formula & symmetry & method & remark & mixing energy relative to Ba$_2$ZrTiO$_6$ and Sr$_2$ZrTiO$_6$ in the P4/mmm structure [meV atom⁻¹] \\
\hline
BaSrZrTiO$_6$ & Pmmm & MACE-MPA-0+D3(BJ) (machine-learned potential) & doubtful: the cell and its end members may not have kept one structure & 2.574 \\